hexagonal As2 C2 Zr3 [P6₃/mmc] by r2SCAN meta-GGA → net magnetization 0.00 μB per atom
tetragonal Ir1 La5 S4 [I4/m] by r2SCAN meta-GGA → net magnetization 0.00 μB per atom
triclinic Al8 F3 Ga7 H2 K15 N1 O28 [P1] by HSE06 hybrid DFT → net magnetization 0.00 μB per atom
orthorhombic As1 Ca1 Na1 O4 [Cmcm] by r2SCAN+rVV10 → net magnetization 0.00 μB per atom
orthorhombic La1 Rh1 Si2 [Cmcm] by r2SCAN meta-GGA → net magnetization 0.00 μB per atom
monoclinic Co5 Mo6 Si2 [C2/m] by r2SCAN meta-GGA → net magnetization 0.00 μB per atom
monoclinic I5 Mg4 P1 [P2₁/m] by r2SCAN meta-GGA → net magnetization 0.00 μB per atom
wurtzite-derived CdSnN₂ by r2SCAN+rVV10 → net magnetization 0.00 μB per atom